Computed values

Within PET-OMAD-S (machine-learned potential), neutral Nb on the Si site (site 2 of 2) in NbTaTi2Si4 in Pmmm (32-site supercell, all Δμ = 0 relative to the elemental phases) is found to have a formation energy of 0.48 eV.

Within DFT-LDA, a neutral S-site vacancy (site 4 of 7) in Mo3VS7Se in Cm (24-site supercell, all Δμ = 0 relative to the elemental phases) (remark: doubtful: it includes the strain energy of another functional's geometry) is found to have a formation energy of 3.57 eV.

Within optB88-vdW, a neutral W-site vacancy in WMoN2 in P3m1 (+1% biaxial (0001) strain, 36-atom supercell, elemental reference states) (remark: doubtful: it includes the strain energy of another functional's geometry) is found to have a formation energy of -1.58 eV.

Within GGA-PBE, neutral interstitial O in CdZnO2 in Pmm2 (+1% biaxial epitaxial strain on (100) (ordered-phase indexing), 32-atom simulation cell, elemental phases as reference) is found to have a formation energy of 1.16 eV.

Neutral H in an interstitial position in Ti2HfCN2 in I4/mmm (30-site supercell, all Δμ = 0 relative to the elemental phases) was studied in GGA-PBE, where its formation energy equals 1.56 eV.

A neutral Ir-site vacancy in TiIrO4 in Cmmm (24-site supercell, all Δμ = 0 relative to the elemental phases) was studied in SevenNet-0 (machine-learned potential), where its formation energy equals 3.03 eV.

Neutral Mo on the Si site (site 3 of 5) in W2MoGeSi5 in I4mm (36-site supercell, all Δμ = 0 relative to the elemental phases) was studied in PET-OMat-S (machine-learned potential), where its formation energy equals 2.45 eV.

A neutral N-site vacancy in Mg3NF3 in Pm-3m (28-site supercell, all Δμ = 0 relative to the elemental phases) was studied in PBE+D3(BJ) (remark: doubtful: it includes the strain energy of another functional's geometry), where its formation energy equals 6.19 eV.

Neutral O in an interstitial position in AgSbBr4 in P2/m (24-site supercell, all Δμ = 0 relative to the elemental phases) was studied in PBE+D3(BJ), where its formation energy equals -0.33 eV.

Neutral P on the Ga site (site 2 of 3) in AlGa3B2P6 in Pm (24-site supercell, all Δμ = 0 relative to the elemental phases) was studied in GGA-PBE, where its formation energy equals 1.94 eV.

Within r²SCAN, a neutral As-site vacancy in pyrite-type palladium diarsenide (Pd-rich case, periodic cell with 24 atoms) (remark: doubtful: it includes the strain energy of another functional's geometry) is found to have a formation energy of 1.32 eV.

A neutral Si-site vacancy (site 2 of 6) in SiGe in Cm (Si-rich case, periodic cell with 36 atoms) was studied in MACE-MPA-0 (machine-learned potential), where its formation energy equals 1.97 eV.